Simulation summary

Task: estimate the HSE06 with spin–orbit coupling result for GaSb/In0.1875Al0.8125As0.4375Sb0.5625 on GaSb(001).
Answer: E_c(second layer) - E_c(first layer) 0.277 eV, E_v(first layer) - E_v(second layer) 0.534 eV, calculated band gap E_g of the first layer 0.589 eV and calculated band gap E_g of the second layer 1.40 eV

Task: estimate the r2SCAN+rVV10 result for Fm-3m SrSe(100) on F-43m SiC(100).
Answer: shortest interatomic distance across the interface 2.01 Å

Task: estimate the HSE06 with spin–orbit coupling result for a Zn0.9375Mg0.0625Se/AlP heterostructure grown on GaAs0.4125P0.5875(110).
Answer: E_v(first layer) - E_v(second layer) 0.0462 eV, calculated band gap E_g of the first layer 2.37 eV and calculated band gap E_g of the second layer 2.19 eV

Task: estimate the HSE06 with spin–orbit coupling result for a GaSb/AlAs0.5Sb0.5 heterostructure grown on In0.55Ga0.45As(001).
Answer: E_c(second layer) - E_c(first layer) -0.0240 eV, E_v(first layer) - E_v(second layer) 0.940 eV, calculated band gap E_g of the first layer 0.650 eV and calculated band gap E_g of the second layer 1.57 eV